{"formula": "vacant O site in amorphous InGaZnO4", "case": "number of atoms: 168, sample index: 1", "xc": "HSE06 + transition-state theory with r²SCAN prefactors", "remark": "a learned potential made the glass; not checked against measurements; the highest saddle's energy is only estimated", "log10 of the effective defect diffusivity in cm²/s at 100 °C, Fermi level at the conduction band minimum, including trapping at charge 0": -22.8, "log10 of the effective defect diffusivity in cm²/s at 200 °C, Fermi level at the conduction band minimum, including trapping at charge 0": -18.2, "log10 of the effective defect diffusivity in cm²/s at 300 °C, Fermi level at the conduction band minimum, including trapping at charge 0": -15.3, "log10 of the effective defect diffusivity in cm²/s at 400 °C, Fermi level at the conduction band minimum, including trapping at charge 0": -13.2}